NiAl (Pm-3m), free-standing 0.72 nm thick (100) film, 5 atomic layers, both faces Al-terminated, with 6.1 H atoms/nm² adsorbed in an ordered layer on the top face, 300 K, current along [010] | r2SCAN (remark: not checked against measurements) | ballistic electrical conductance per unit width with a rigid -0.2 eV shift of the Fermi level: 7.17 G₀/nm | ballistic electrical conductance per unit width with a rigid -0.1 eV shift of the Fermi level: 7.03 G₀/nm | ballistic electrical conductance per unit width with a rigid +0.1 eV shift of the Fermi level: 7.87 G₀/nm | ballistic electrical conductance per unit width with a rigid +0.2 eV shift of the Fermi level: 7.87 G₀/nm
cubic rhodium metal (Fm-3m), free-standing (111) nanofilm (thickness 0.22 nm), 1 ML, T = 300 K, I ∥ [10-1] | RPBE on rescaled r2SCAN geometries (remark: not checked against measurements) | ballistic electrical conductance per unit width with a rigid -0.2 eV shift of the Fermi level: 9.25 G₀/nm | ballistic electrical conductance per unit width with a rigid -0.1 eV shift of the Fermi level: 9.33 G₀/nm | ballistic electrical conductance per unit width with a rigid +0.1 eV shift of the Fermi level: 9.44 G₀/nm | ballistic electrical conductance per unit width with a rigid +0.2 eV shift of the Fermi level: 8.63 G₀/nm
cubic iridium (Fm-3m), free-standing (111) nanofilm (thickness 0.89 nm), 4 ML, T = 300 K, I ∥ [10-1] | PBEsol + non-self-consistent spin-orbit coupling on rescaled r2SCAN geometries (remark: not checked against measurements) | G_ball/W: 17.6 G₀/nm | ballistic conductance normalised to cross-sectional area: 1.54 ×10¹⁵ S/m² | ballistic conductance per area normalized to the bulk value: 0.796 | electrical conductivity normalized to the bulk value for the same constant relaxation time: 0.602
NiSi2 (Fm-3m), free-standing 1.26 nm thick (100) film, 9 atomic layers, both faces Si-terminated, 300 K, current along [011] | PBEsol on rescaled r2SCAN geometries (remark: not checked against measurements) | ballistic electrical conductance per unit width with a rigid -0.2 eV shift of the Fermi level: 11.5 G₀/nm | ballistic electrical conductance per unit width with a rigid -0.1 eV shift of the Fermi level: 11.7 G₀/nm | ballistic electrical conductance per unit width with a rigid +0.1 eV shift of the Fermi level: 12.1 G₀/nm | ballistic electrical conductance per unit width with a rigid +0.2 eV shift of the Fermi level: 12.1 G₀/nm
MoSi2 (I4/mmm), free-standing 1.13 nm thick (110) film, 5 atomic layers, with 5.6 O atoms/nm² adsorbed in an ordered layer on the top face, 300 K, current along [1-1-1] | RPBE on rescaled r2SCAN geometries (remark: not checked against measurements) | ballistic electrical conductance per unit width with a rigid -0.2 eV shift of the Fermi level: 4.03 G₀/nm | ballistic electrical conductance per unit width with a rigid -0.1 eV shift of the Fermi level: 3.06 G₀/nm | ballistic electrical conductance per unit width with a rigid +0.1 eV shift of the Fermi level: 5.29 G₀/nm | ballistic electrical conductance per unit width with a rigid +0.2 eV shift of the Fermi level: 5.82 G₀/nm
hexagonal ruthenium (P63/mmc), free-standing (0001) nanofilm (thickness 0.21 nm), 1 ML, T = 300 K, I ∥ [1-100] | RPBE on rescaled r2SCAN geometries (remark: not checked against measurements) | ballistic electrical conductance per unit width with a rigid -0.2 eV shift of the Fermi level: 9.20 G₀/nm | ballistic electrical conductance per unit width with a rigid -0.1 eV shift of the Fermi level: 9.05 G₀/nm | ballistic electrical conductance per unit width with a rigid +0.1 eV shift of the Fermi level: 8.54 G₀/nm | ballistic electrical conductance per unit width with a rigid +0.2 eV shift of the Fermi level: 8.51 G₀/nm
orthorhombic nickel monosilicide (Pnma), free-standing (100) nanofilm (thickness 1.28 nm), 20 atomic planes, Si termination top and bottom, bulk-truncated d12(Si–Ni) = 0.87 Å, 300 K, I ∥ [010] | RPBE on rescaled r2SCAN geometries (remark: not checked against measurements) | ballistic electrical conductance per unit width with a rigid -0.2 eV shift of the Fermi level: 10.2 G₀/nm | ballistic electrical conductance per unit width with a rigid -0.1 eV shift of the Fermi level: 9.57 G₀/nm | ballistic electrical conductance per unit width with a rigid +0.1 eV shift of the Fermi level: 7.68 G₀/nm | ballistic electrical conductance per unit width with a rigid +0.2 eV shift of the Fermi level: 8.52 G₀/nm
cubic cobalt disilicide (Fm-3m), free-standing (111) nanofilm (thickness 1.23 nm), 12 atomic layers, Si termination top and bottom, bulk-truncated d12(Si–Co) = 0.77 Å, ordered N adatoms (8.2 nm⁻²) on the top face only, 300 K, I ∥ [10-1] | RPBE on rescaled r2SCAN geometries (remark: not checked against measurements) | G_ball/W: 10.7 G₀/nm | ballistic conductance normalised to cross-sectional area: 0.670 ×10¹⁵ S/m² | ballistic conductance per area normalized to the bulk value: 0.855 | electrical conductivity normalized to the bulk value for the same constant relaxation time: 0.552 | ballistic conductance relative to the clean film along the same crystal direction: 0.802